First-principles data

Within DFT (r2SCAN), interstitial C in beta-Ga2O3 (C2/m) (charge +4) is found to have a nearest-neighbor C–O distance of 1.25 Å, a k_stretch(C–O) for the nearest O of 46.2 eV/Å², a C–O distance (2nd to 3rd nearest O atoms) of 1.32 Å and a C–O stretching force constant for the 2nd to 3rd nearest O atoms of 26.7 eV/Å².